DFT results

Crystal; Space group; Method; Relative energy vs. the I4/m polymorph [meV/atom]
TiAu4; C2/m; RPA@r2SCAN; 58.53